Simulation summary

CaCo2N2 (space group I4/mcm) | r2SCAN | real relative permittivity (n² − k²) at 633 nm: 4.2 | ε2 at 633 nm: 16